Simulation summary

Calculations on an O atom (bonded to 4 In at 2.11 to 2.19 Å) in amorphous In-Zn oxide (In:Zn = 5:1) (defect-free, quenched sample 3) with HSE06 on r2SCAN geometries (remark: such values missed their lab check; a learned potential made the glass; the sign means little, as η is near 1) yield a NQCC C_Q for ¹⁷O of -1.23 MHz.
Calculations on the reaction AlH(CH3)2* → AlH(CH3)* + CH3* on Al-terminated γ-TiAl(110) precovered with 8.8 Cl per nm² (in-plane cell area 1.37 nm²) with RPBE//rev-vdW-DF2 (remark: the layer has a lower arrangement that the search missed; the surface itself rearranges; counts from the reactant's rearranged layer; the top may be too high, as its layer is in a higher form than the reactant's; the search may have missed a lower arrangement of the layer; may include a further rebuilding of the surface; the layer is metastable; it binds differently on the clean surface; the clean surface's value is doubtful) yield a TS energy shift, covered minus clean surface, gas-referenced of 1.18 eV.
With r2SCAN with half a core hole, we obtain for an O atom (neighbours Ga at 1.86 Å (which has 4 O), Zn at 1.95 Å (4 O), Ga at 2.12 Å (5 O), Zn at 2.15 Å (4 O)) in amorphous Ga-Zn oxide (Ga:Zn = 1:2) (defect-free, quenched sample 1, 1 eV broadening, energy scale calibrated to ZnO's measured peak) (remark: such values missed their lab check; a learned potential made the glass) a leading-edge position of the O K-edge XAS at σ_abs = 0.25 Mb of 532.57 eV, an O K-edge absorption centroid position in the 528–548 eV window of 539.27 eV, an oxygen K-edge absorption peak energy (1st of 2 peaks) of 534.9 eV and an O K-edge absorption peak energy (2nd of 2 peaks) of 541.4 eV.
Calculations on the P_Si–V_O pair in tetragonal ZrSiO4 (#141) (most stable configuration of each charge state) with HSE06 hybrid DFT (remark: not checked against measurements) yield a P_min (q = +1, E_F at VBM), lowest principal value of the elastic dipole tensor P_ij (P > 0 for expansion) of -9.6 eV, an intermediate principal double-force moment of the defect (elastic dipole, positive = expansive), charge +1, Fermi level at the top of the valence band of -5.4 eV and a largest principal value of the elastic dipole tensor in charge state +1 with the Fermi level at the VBM (positive for lattice expansion) of -3.0 eV.
With HSE06 on r2SCAN geometries, we obtain for an O atom (bonded to 1 In and 3 Zn at 1.94 to 2.13 Å) in indium zinc oxide (amorphous, 1 In per 2 Zn) (pristine structure from quench run 3) (remark: such values missed their lab check; a learned potential made the glass) a NQCC C_Q for ¹⁷O of -1.38 MHz.
Calculations on O2 on GaN(0001) with one in four top Ga atoms left bare and the other three H-capped (coverage 0.95 per nm², reacted: O2H (with H from the surface, on Ga)) with HSE06-D3//r2SCAN+rVV10 (remark: not checked against measurements; the slab has an unscreened polarization field; other products may be lower) yield a reactive adsorption energy from the gas (negative if exothermic) of -2.28 eV.
With RPBE on rescaled r2SCAN geometries, we obtain for a suspended (10-10)-oriented film, 0.84 nm in thickness, of hexagonal MoP (#187) (thickness: 6 atomic layers, non-equivalent faces, top termination: P, top-side adsorbate: O (ordered, 9.7 atoms/nm²), T = 300 K, J ∥ [1-210]) (remark: not checked against measurements; very sensitive to the Fermi level) a Sharvin conductance per width G_Sh/W at a Fermi-level offset of -0.2 eV of 5.34 G₀/nm, a Sharvin conductance per width G_Sh/W at a Fermi-level offset of -0.1 eV of 5.76 G₀/nm, a Sharvin conductance per width G_Sh/W at a Fermi-level offset of +0.1 eV of 5.77 G₀/nm and a Sharvin conductance per width G_Sh/W at a Fermi-level offset of +0.2 eV of 5.66 G₀/nm.
Calculations on an O atom (bonded to 2 In and 1 Ga at 1.82 to 2.19 Å) in amorphous oxide with a metal composition of In:Ga:Zn = 5:1:3 (pristine structure from quench run 5) with HSE06 on r2SCAN geometries (remark: such values missed their lab check; a learned potential made the glass) yield a NQCC C_Q for ¹⁷O of 2.93 MHz.
Calculations on magnesium on the gallium sublattice at the Ga-core Lomer dislocation in cubic GaP (#216) (Burgers vector 1/2⟨110⟩, line along ⟨110⟩, glide plane (001), core structure: 5/7 ring, one defect per 15.4 Å of line) with HSE06 on r2SCAN geometries (remark: the same calculation in r2SCAN missed its lab check in Si; includes the potential of a charged line, which depends on the cell; the crystal between the cell's cores is strongly sheared) yield a dislocation binding energy for a Fermi level 0.5 eV above the valence band maximum, positive if attractive of 0.92 eV and a dislocation binding energy for a Fermi level 1.59 eV above the valence band maximum, positive if attractive of 0.48 eV.
Calculations on Rh(acac)2 + H → Rh(acac) + H(acac) (all species adsorbed on Rh(100)) (Hacac: acetylacetone (enol), acac: acetylacetonate) with optB88-vdW//rev-vdW-DF2 (remark: this method puts whole depositions too far uphill) yield a reaction energy with each species adsorbed separately of -0.09 eV.
With PBEsol ΔSCF on HSE06+D3(BJ) geometries, we obtain for a W atom (bonded to 1 H at 1.86 Å and 5 Se at 2.47 to 2.57 Å; bonded to the added H; 3.2 Å into the monolayer WSe2 from the other interface) at a Se vacancy with added 2 H (charge 0; 2.0 Å into the monolayer WSe2 from the interface) in a stack of amorphous HfO2/monolayer WSe2 stack (remark: atoms' shifts narrowly missed their lab check; one small model of the interface) a W 4f core-level shift (CLS) referenced to the same atom in the defect-free cell of 0.07 eV, an initial-state part of the defect-induced W 4f BE shift (same atom, with vs. without the defect) of 0.09 eV and a core-hole screening contribution to the W 4f shift with respect to the same atom in the absence of the defect of -0.02 eV.
With ωB97M-V/SMD//B3LYP-D4, we obtain for TS3 for Si–O cleavage by H3PO4 in the SiO2 cluster model SiF3-OSiF3 in aqueous solution (3 further explicit waters, etchant at 1 mol/L, associative path; at this point: Si-O breaks and 2 H transfers) a Si-O WBO (bond to leaving group) of 0.05, an IAO-derived charge of the silicon center of 2.03 e and an IAO partial charge of the leaving oxygen atom of -0.92 e.
With HISS, we obtain for a Si vacancy near the interface of Si3N4 on Si(001) (3.8 Å into the Si from interface 1, at a site bonded to 4 Si) (remark: one site in one model; the defect moves or rebonds away from this site; includes a wider rearrangement of the stack; the carrier is trapped on other atoms nearby; its rebonding leaves an atom further out short of a bond; not converged with the cell's size; the same calculation in HSE06 missed its lab check) a U_eff = E(q+1) + E(q−1) − 2E(q) at q = 0 of 0.99 eV and a U_eff = E(q+1) + E(q−1) − 2E(q) at q = -1 of 0.29 eV.
With rev-vdW-DF2, we obtain for an ordered monolayer of C6H6O (R-OH → RO* + ½ H2, R = phenyl) on bare Pt(111) (3.75 molecules per nm², 1 per cell) a mean number of adsorbate–substrate bonds of 2 per molecule, a d(O_mol–Pt_surf) of 2.10 angstrom and a d(C_mol–Pt_surf) of 2.19 angstrom.
Calculations on the O_i defect in antimonselite (Sb2Se3) with DD-RSH-CAM yield a shortest O–Se bond length, q = +2 of 1.79 angstrom, a shortest O–Se bond length, q = 0 of 1.76 angstrom and a shortest O–Sb bond length, q = -2 of 2.07 angstrom.
With r2SCAN+rVV10, we obtain for the reaction Ge-O + HCl → Ge-Cl + H-O of one molecule with one Ge-O bond in non-crystalline GeO2 (local environment of one typical 1.74 Å bond before the molecule approaches: 4 O around the attacked Ge, 2 Ge around the departing O, with a 127° bond angle at the latter) (remark: a learned potential made the glass) a net atomic charge on the attacked Ge (Bader) of 2.51 e and a QTAIM charge of the leaving O atom of -1.25 e.
Calculations on Mg on Si's site next to S on O's site in α-quartz SiO2 (P3221) (charge +1, spin 1/2, about C1 symmetry, nucleus: O with 1 Si at 1.59 Å and 1 Mg at 1.86 Å, 2.53 Å from the atom with the most spin) with HSE06 hybrid DFT (remark: this charge is never the stable one) yield a p-projected spin magnetization within the atom's PAW sphere of 0.100 electrons.
With PBEsol ΔSCF on r2SCAN+rVV10 geometries, we obtain for a surface O atom (bonded to 2 H and Hf; 0.2 Å above the adsorbate-free surface's top heavy atom) beside intact adsorbed TiI4 on hydroxylated monoclinic HfO2(-111) surface (2.3 terminal OH/nm², 2.3 bridging OH/nm²) (adsorption density 0.76 nm⁻²) (remark: its lab check passed, but had no case like this; a bond of the surface opens) an O 1s binding energy (referenced to the vacuum level of the adsorbate-free surface, calibrated to one measured line) of 539.05 eV and an O 1s binding energy shift relative to the substrate peak of 3.70 eV.
With GGA-PBEsol, we obtain for the type A step (close-packed edge, {100}-type riser) between (111) terraces of cubic Ni (#225) (no reconstruction, monolayer-high, from the (335) vicinal surface with 7.8 Å wide terraces) (remark: the same calculation in r2SCAN+rVV10 missed its lab check) a step formation energy E_step per unit cell along the step of 445 meV and a step energy per unit length of 181.8 meV/Å.
Calculations on the gas-phase oxygen transfer Rh(acac)(cod) + N2O → RhO(acac)(cod) + N2 (acac: acetylacetonate, cod: 1,5-cyclooctadiene) with PBE0-D3(BJ)//ωB97X-D3(BJ) (remark: the same calculation in ωB97M-V missed its lab check on activation energies; spin-contaminated; a far lower saddle may exist) yield an enthalpy of the singlet transition state relative to the separated reactants at 298 K of 175.6 kJ mol⁻¹.
With HSE06-D3(BJ)//r2SCAN+rVV10, we obtain for the reaction SiH2(g) + H* → SiH3* (insertion in a surface bond) at a surface Si atom on 3C-SiC(001)-2×1:H (A = 1.52 nm² per surface cell) (remark: not checked against measurements; a structure isn't fully relaxed) an E_ads before reaction (negative = bound) of -1.21 eV and a reaction energy from separated reactants to product of -2.80 eV.
Calculations on interstitial O at the (11-22) twin boundary in WC-type TaN (most stable site, one solute atom per 0.84 nm²) with r2SCAN meta-GGA yield a minimum O-Ta distance from the solute of 1.98 angstrom, a minimum O-N distance from the solute of 2.49 angstrom, a QTAIM charge of the O solute of -1.24 e and a V_Voronoi of the O solute of 14.6 Å3.
Calculations on a Si dangling bond (backed by three Si) with P in place of the Si near the interface of Al2O3 on Si(001) (0.6 Å into the Si from interface 2, the lower (001) face of Si against Al2O3) with HSE06 hybrid DFT (remark: one site in one model; not checked against measurements) yield a passivation reaction energy (negative if exothermic) exchanging atoms with black P and Si (Fermi level at mid-gap of Si) of -1.49 eV.
With rev-vdW-DF2, we obtain for HCO/Ir(111) precovered with hfac at a density of 1.9 nm⁻² (1.61 nm² cell, hfac: hexafluoroacetylacetonate) a Bader net charge Q_ads of -0.19 e, a ΔΦ_ads of -0.12 eV and a maximum harmonic vibrational wavenumber of the adsorbate of 2950 1/cm.